Simulation summary

## anti-NiAs-type NbN, optimized from the NiAs prototype
PET-OMat-S (machine-learned potential) results
formation energy per atom: -0.94 eV per atom
expt.: NbN (phase not stated): formation enthalpy -56.2 kcal/mol (298 K)

## ordered Mg2Zr0.5Ti0.5O4 (C2/m, monoclinic)
SevenNet-l3i5 (machine-learned potential) results
formation energy per atom: -2.88 eV per atom

## AlGaAuP3 (P3m1, trigonal)
r2SCAN+D3(BJ) results
remark: doubtful: it includes the strain energy of another functional's geometry
formation energy per atom: -0.26 eV per atom

## ZrGeO4 (Cmmm, orthorhombic)
SevenNet-l3i5+D3(BJ) (machine-learned potential) results
formation energy per atom: -2.46 eV per atom

## Mn3SeO6 (R3, rhombohedral)
LAK results
remark: doubtful: it includes the strain energy of another functional's geometry
formation energy per atom: -1.59 eV per atom

## ordered In0.25Ga0.75Se0.5S0.5 (P3m1, trigonal)
PBE+D4 results
remark: doubtful: it includes the strain energy of another functional's geometry
formation energy per atom: -0.61 eV per atom

## ordered CdSe0.5Te0.5 (P3m1, trigonal)
PET-MAD-S 1.6 (machine-learned potential) results
formation energy per atom: -0.65 eV per atom

## NiZrGe (Pnma, orthorhombic)
PBE results
formation energy per atom: -0.79 eV per atom

## MoMnTaP3 (R3, rhombohedral)
r2SCAN results
remark: doubtful: it includes the strain energy of another functional's geometry
formation energy per atom: -0.61 eV per atom

## Sn2C3 (R3m)
PBEsol results
formation energy per atom: 1.29 eV per atom

## Hf4CN3 (Cmmm, orthorhombic)
PBEsol results
formation energy per atom: -1.71 eV per atom

## ordered Cd0.2Zn0.8Se0.6Te0.4 (R3m, rhombohedral)
PBEsol results
formation energy per atom: -0.50 eV per atom

## ordered Ga1.5Al0.5O3 (R32, rhombohedral), R32 site ordering, fraction of unlike pairs = 50%
PBEsol results
formation energy per atom: -2.22 eV per atom

## Ga2Pb (Fd-3m)
PBE results
formation energy per atom: 0.03 eV per atom

## SnAl2SrO6 (R32, rhombohedral)
PW91 results
remark: doubtful: it includes the strain energy of another functional's geometry
formation energy per atom: -2.52 eV per atom

## NaCuO2 (P4/mmm)
SevenNet-l3i5 (machine-learned potential) results
formation energy per atom: -0.77 eV per atom

## CaAl2CGe (P3m1)
PBEsol results
remark: doubtful: it includes the strain energy of another functional's geometry
formation energy per atom: -0.11 eV per atom

## Hg6S4SeTe (P3m1)
MACE-MPA-0 (machine-learned potential) results
formation energy per atom: -0.14 eV per atom

## 15R-ZnS
PBEsol results
formation energy per atom: -0.81 eV per atom
expt.: ZnS (phase not stated): formation enthalpy -206 kJ/mol (298 K)

## Bi3Sb3Te4Se2 (P3m1, trigonal)
PBE+D3(BJ) results
formation energy per atom: -0.17 eV per atom

## MoHfB4 (Pmmm, orthorhombic)
PBE results
remark: doubtful: it includes the strain energy of another functional's geometry
formation energy per atom: -0.68 eV per atom

## PbSn2Si5 (Cmm2, orthorhombic)
WC results
remark: doubtful: it includes the strain energy of another functional's geometry
formation energy per atom: 0.23 eV per atom

## ilmenite-type NbNaO3 (R-3, rhombohedral)
SevenNet-0 (machine-learned potential) results
formation energy per atom: -2.45 eV per atom
expt.: NbNaO3 (Pbcm): formation enthalpy -1315.9 kJ/mol (298 K)

## Fe3Gd4B6 (R-3m, rhombohedral)
PBE+U results
formation energy per atom: -0.35 eV per atom